Calculated properties

At the DFT-r2SCAN level, V4Mo3Rh intermetallic (space group Pmmm) shows a mean net atomic charge of V from Bader analysis of 0.78 e, a mean net atomic charge of Mo from Bader analysis of -0.59 e and a mean net atomic charge of Rh from Bader analysis of -1.35 e.
At the r2SCAN+rVV10 shifted to the HSE06 gap level, C18H22CuN4O8 (space group P-1) shows a direct absorption onset at α = 1 μm⁻¹ of 4.27 eV, a calculated offset of the absorption onset above the band gap of 0.58 eV, a direct absorption onset at α = 10 μm⁻¹ of 4.51 eV, a direct optical absorption coefficient α at λ = 589 nm of 0.00 per μm and a theoretical maximum power conversion efficiency of a 0.5 μm thick solar cell from direct absorption of 0.1 %.
According to DFT-HSE06, strontium europium telluride (Sr2EuTe3) (space group P-3m1) has a calculated direct band gap of 1.87 eV.
According to DFT-r2SCAN, AgBiOS (space group Pcca) has a me* of 0.32 m₀.
According to DFT-r2SCAN, Pu3SnH (space group Pm-3m) has a plutonium site moment of 4.80 Bohr magnetons, a tin site moment of -0.27 Bohr magnetons and a hydrogen site moment of 0.14 Bohr magnetons.
At the DFT-r2SCAN level, La3Cu2Zn3 intermetallic (space group Cmcm) shows a (ρλ)_max (worst transport axis) of 29.1 ×10⁻¹⁶ Ω m².
According to DFT-r2SCAN, Ca3Cu6Al2 intermetallic (space group Im-3m) has an intraband plasma frequency of 4.13 eV, a Fermi velocity vF (rms) of 4.63 ×10⁵ m/s and a bulk resistivity × electron mean free path of 14.5 ×10⁻¹⁶ Ω m².
At the DFT-r2SCAN level, calcium mercury chloride (Ca4HgCl8) (space group C2/m) shows a non-SOC r2SCAN band gap of 3.98 eV.